Simulation summary

- cubic Y₂O₃, defect pair of Zr on the Y site and Zr on the Y site (ZrY–ZrY), charge state 0, at the Y site coordinated by 6 O at 2.25–2.33 Å: DFT-r2SCAN (remark: such values missed their lab check, which had only other elements) initial-state Y 3d BE shift vs. pristine bulk (one atom, 3.0 Å from defect center) 0.12 eV, initial-state chemical shift of the Y 3d binding energy with respect to the defect-free host, averaged over 2 atoms located 4.0 Å from the center of the defect 0.08 eV